DFT results

formula & symmetry & system & functional & remark & result \\
\hline
KO2Cl & C2/c, no. 15 & - & HSE06 & - & minimum optical phonon frequency ω_min at the Γ point (imaginary modes negative) 34.33 1/cm \\
ordered In0.5Ga0.5N & Pmc21, no. 26 & - & r²SCAN & without LO-TO splitting & highest phonon wavenumber at q = 0 (without LO–TO splitting) 662 1/cm \\
Ag4LiI5 & R-3m, no. 166 & - & EV93 & - & computed band-gap energy 1.51 eV \\
ordered Hg0.5Mg0.5Se0.75Te0.25 & P-4m2, no. 115 & under biaxial strain of +1.6% in the (100) plane & r²SCAN & without LO-TO splitting & highest phonon wavenumber at q = 0 (without LO–TO splitting) 291 1/cm \\
HgInPSe & R3m, no. 160 & - & HSE06 & - & computed minimum direct band gap 0.619 eV \\
GaSbNP & P3m1, no. 156 & - & HSE06 & - & Voigt–Reuss–Hill shear modulus 28.30 GPa; aggregate Young's modulus Y (VRH) 74.31 GPa; elastic stiffness constant C11 130.5 GPa; elastic stiffness constant C12 68.10 GPa; elastic stiffness constant C13 26.86 GPa; elastic stiffness constant C33 105.8 GPa \\
Ba2RhNbO6 & Fm-3m, no. 225 & - & LDA & - & atomic volume 12.7 Å³ per atom \\
Rb3CuI2 & Immm, no. 71 & biaxially strained by +1.5% in the (001) plane, cell otherwise fixed & r²SCAN+D3(BJ)-ATM & - & computed minimum direct band gap 2.646 eV \\